First-principles data

Within HSE06 hybrid DFT, a pair made of tantalum substituting for hafnium and aluminum substituting for hafnium in orthorhombic hafnium oxide (HfO$_{2}$) in Pca2$_{1}$, No. 29 (minimum-energy configuration at every charge state) (remark: the supercell may bias an open shell's anisotropy; not checked against measurements) is found to have a linear strain dependence of the formation energy under in-plane biaxial tension on (001), defect charge +1, Fermi level pinned at the valence band edge of 113 meV/% and a dE^f/dε under [100] uniaxial tension, charge state +1, E$_{F}$ = E$_{V}$ of -8 meV/%.